First-principles data

Q: What does transition-state theory on rev-vdW-DF2//r2SCAN+rVV10 give for the reaction C2H5O* + H2 → EtOH + H* at a full inhibitor layer of ethanol (bound by EtOH → C2H5O* + ½ H2; 6.7 per nm²) on TiN(100) (clean surface) (1.78 nm² periodic slab, gas held at 10 Pa) (remark: r2SCAN+rVV10 missed its lab check on layers' densities and losses; with estimated vibrations)?
A: The log10 of the rate constant of the reaction from the adsorbed state in s⁻¹ (250 °C) is 8.5.